Computed values

MGGAC gives Ga<sub>5</sub>AlP<sub>2</sub>As<sub>4</sub> (C2/m, no. 12) a density of states within about 0.4 eV of the Fermi level of 0.421 states/eV per atom.
HISS predicts that a Eu substitutional on La in delafossite CuLaO<sub>2</sub> (12.5% Eu doping) has a calculated gap between filled and empty levels of 3.622 eV, a net spin moment of the cell of 6 μB and a largest spin moment on one atom of 5.968 μB.
LDA gives the (100) surface of V8Cr (I4/mmm) (13.3 Å film) a density of states within about 0.2 eV of the Fermi level of 1.296 states/eV per atom.
r²SCAN gives Zn<sub>4</sub>LaMg<sub>8</sub> (C2/m, no. 12) a density of states within about 0.4 eV of the Fermi level of 0.336 states/eV per atom.
GGA-PBEsol predicts that ZnRhCa (010) (Pnma, no. 62) (film thickness 13.1 Å) has a surface energy of 1.09 J/m².
HSE gives the (100) surface of LaPtGe3 (P2/m) (12.7 Å film) a calculated band gap of 0.00 eV.
r²SCAN predicts that a Ga substitutional on Al in CsCl-type iron monoaluminide (1 of 16 replaced) (remark: doubtful: the cells may be in different spin or electronic states, so their differences needn't come from the stated change) has a lattice constant a of 2.885 Å, a mean distance from the doped site to its 8 nearest neighbours of 2.426 Å and a change in volume per atom of 3.601 %.
rev-vdW-DF2 predicts that InIr<sub>4</sub>Se<sub>8</sub> (I-4m2, no. 119) has a density of states within about 0.4 eV of the Fermi level of 0.504 states/eV per atom.